* monoclinic YSc2Te4 (No. 12), (0 0 1) surface, 19.2 Å thin film: HSE03 work function Φ 4.62 eV
* Ni3Sn-type UPt3, (0001) surface, 9.9 Å thin film: MVS (remark: doubtful) work function Φ 4.32 eV
* tetragonal BaZn2AlSn (No. 107), (1 0 0) surface, 4.6 Å thin film: rMS-RPBEl work function Φ 3.22 eV
* hexagonal Co2AgAl (No. 187), (11-20) surface, 6.7 Å thin film: r²SCAN+rVV10 work function Φ 4.42 eV
* B27 FeB, (0 0 1) surface, 4.0 Å thin film: DFT-PBEsol work function Φ 4.87 eV; vs measured: FeB (Pnma): work function = 3.6 eV
* trigonal InSnBi (No. 156), (11-20) surface, 3.4 Å thin film: DFT-PBEsol work function Φ 4.12 eV
* Pd2B (Pnnm), (110) surface, 13.8 Å film: DFT-r2SCAN work function Φ 4.30 eV
* monoclinic Cu4ZnAl (No. 12), (0 1 0) surface, 7.0 Å thin film: EV93 work function Φ 3.85 eV
* HfSe3, I substituting for Se (3-fold site) in a sheet, 1 in 48: DFT-r2SCAN work function Φ 5.42 eV
* MgLaCuZn (F-43m), (110) surface, 9.7 Å film: DFT-r2SCAN work function Φ 2.94 eV
* tetragonal TaNb9 (No. 123), (1 0 1) surface, 6.4 Å thin film: DFT-r2SCAN work function Φ 3.56 eV
* tetragonal TiIrCoGe (No. 119), (1 0 0) surface, 9.6 Å thin film: DFT-PBEsol work function Φ 4.24 eV